First-principles data

Zn4SeS3Br4 (P1) | r²SCAN+D3(BJ) | formation energy -0.8 eV/atom
B4AlP3As2 (#160) | PET-MAD-S 1.6 (machine-learned potential) | formation energy -0.2 eV/atom
chalcopyrite-type ZnSiP2 | PET-OMAD-S (machine-learned potential) | formation energy -0.3 eV/atom [lab value: formation enthalpy = -0.321 eV/atom]
CsKSbH (P3m1) | MACE-MPA-0 (machine-learned potential) | formation energy -0.3 eV/atom